Computed values

HSE06 predicts that the Cl-C pair (Cl_C–C_Si) in 4H-silicon carbide (P63mc) (4H polytype, charge +2, spin 1/2, on the hexagonal site of Si and the quasi-cubic site of C, about Cs symmetry, nucleus: C with 4 Si at 1.88 to 1.89 Å, 4.35 Å from the atom with the most spin, mean of 2 alike) has a smallest-magnitude principal component of the carbon-13 HFC tensor of 20.2 MHz, a principal ¹³C hyperfine coupling constant of intermediate magnitude of 20.3 MHz, an A(¹³C) principal value (largest in magnitude) of 24.8 MHz and a core-polarization correction to the ¹³C Fermi-contact hyperfine coupling of -1.03 MHz.